Calculated properties

We ran DFT (PBE) on HfSiO4 (hafnium orthosilicate) in Cmmm, #65 (pressure: 6 GPa) and found that its directionally averaged hole effective mass (harmonic mean) is 1.705 mₑ.

We ran rev-vdW-DF2 on Mg3H4O5 in P-3m1 (+2% uniaxial strain along [1-100]) and found that its directionally averaged hole effective mass (harmonic mean) is 1.321 mₑ, its total energy per atom referenced to zero strain is 1.476 meV per atom and its longitudinal stress in uniaxial tension (+) or compression (−) is 3.204 GPa.

We ran DFT (PBEsol) on a 2D form of ordered ZrS1.25Se0.75 (in-plane strain: +0.8%, biaxial) and found that its directionally averaged hole effective mass (harmonic mean) is 0.214 mₑ, its total energy per atom referenced to zero strain is 1.265 meV per atom and its average in-plane stress (tensile positive) is 0.687 N/m.

We ran GLLB-SC on MoWO6 in P4mm (-1.2% uniaxial strain along [110]) (remark: doubtful: the cells may differ in a second way, such as a distortion that only some of them made, so their differences needn't come from the stated change) and found that its directionally averaged hole effective mass (harmonic mean) is 2.089 mₑ.